compound, space group, case, functional, remark, surface energy per unit area [J/m²]
InSeTl (1 0 0), "C2/m, monoclinic", 21.6 Å thick film, DFT (r2SCAN), -, 0.21
AsMnO8Y2 (1 0 0), "I-4m2, tetragonal", 7.1 Å thick film, r²SCAN+rVV10, doubtful: it includes the strain energy of another functional's geometry, 0.79
AlInS2 (0 1 0), "Ima2, orthorhombic", 18.0 Å thick film, PET-MAD-S 1.6 (machine-learned potential), -, 0.40
VSiSb, P4/nmm, "(100) surface, 3.5 Å film", r²SCAN+rVV10, -, 1.49
Fe2Al, I4/mmm, "(100) surface, 7.2 Å film", rMS-RPBEl, doubtful: it includes the strain energy of another functional's geometry, 2.16
barium manganese tetrafluoride (0 1 0), "Cmc2_1, orthorhombic", 22.6 Å thick film, SevenNet-0 (machine-learned potential), not the ground state, 0.33
FeCo2, C2/m, "(001) surface, 4.0 Å film", hybrid DFT (HSE06), doubtful: it includes the strain energy of another functional's geometry, 2.40
SrSnTeO6, P312, "(11-20) surface, 10.7 Å film", SCAN+rVV10, doubtful: it includes the strain energy of another functional's geometry, 1.48
MoNNb (1 1 0), "P4/nmm, tetragonal", 8.7 Å thick film, optB88-vdW, doubtful: it includes the strain energy of another functional's geometry, 2.47
Br4CaLi2 (0 1 0), "C2/m, monoclinic", 8.5 Å thick film, hybrid DFT (HSE06), -, 0.24
Fe4ZnGa, C2/m, "(100) surface, 7.0 Å film", DFT (PBEsol), "doubtful: the cells may differ in a second way, such as a distortion that only some of them made, so their differences needn't come from the stated change", 1.74
AsCa2H (0 0 1), "P4/nmm, tetragonal", 8.1 Å thick film, DFT (LDA), doubtful: it includes the strain energy of another functional's geometry, 0.69
lead metastannate (1 0 0), "C2/m, monoclinic", 12.5 Å thick film, DFT (r2SCAN), -, 0.39
Mo3Nb2 (1 1 0), "P4/mmm, tetragonal", 4.5 Å thick film, DFT (PBEsol), -, 2.91
Mg4Zr5 (1 0 0), "I4/mmm, tetragonal", 14.1 Å thick film, DFT (r2SCAN), -, 1.58
AlCaZn3 (1 0 0), "I4mm, tetragonal", 8.3 Å thick film, SOGGA, doubtful: it includes the strain energy of another functional's geometry, 1.10